First-principles data

Ti2InN (P6_3/mmc, #194) by AM05 => mean density of states in a window of roughly ±0.4 eV centred on E_F 0.535 states/eV per atom
Ge2SbSe3 (P-1, #2), aluminum substitutional on germanium (Al_Ge) (3-fold site), 1 in every 12 substituted by TM => mean density of states in a window of roughly ±0.4 eV centred on E_F 0.231 states/eV per atom
ZrFeCoIn (F-43m, #216) by SCAN (remark: doubtful: the average over energy may be far from the value at the Fermi level itself, and can even change the other way) => mean density of states in a window of roughly ±0.4 eV centred on E_F 0.417 states/eV per atom
Hf4Ni3P8 (P-4m2, #115) by rMS-RPBEl => mean density of states in a window of roughly ±0.4 eV centred on E_F 0.387 states/eV per atom
Fe2CoPt7Ni4 (P4mm), Cu substituting for Ni (site 3 of 4), 25% Cu by HISS => mean density of states in a window of roughly ±0.4 eV centred on E_F 0.288 states/eV per atom, spin polarisation in the vicinity of the Fermi level -29.64 %, net spin magnetization integrated over the cell 15.25 μ_B, largest on-site spin moment 3.548 μ_B
GdPt2Ge2 (P4/nmm), neutral Pt vacancy (4-fold site), 30-atom cell by TM => mean density of states in a window of roughly ±0.4 eV centred on E_F 0.556 states/eV per atom, spin polarisation in the vicinity of the Fermi level -13.73 %, net spin magnetization integrated over the cell 42.99 μ_B, largest on-site spin moment 6.794 μ_B
LaRh2Si2 (Fmmm, #69) by MS-B86bl => mean density of states in a window of roughly ±0.4 eV centred on E_F 0.467 states/eV per atom
AgInSn (F-43m) by MS-PBEl (remark: doubtful) => mean density of states in a window of roughly ±0.4 eV centred on E_F 0.326 states/eV per atom